Computed values

Q: What does LAK give for V3PtB4 in Pmmm, No. 47 (remark: doubtful: it includes the strain energy of another functional's geometry)?
A: The formation energy is -0.71 eV per atom.

Q: What does BEEF-vdW give for TaNi4 in R-3m, No. 166?
A: The formation energy is 0.14 eV per atom.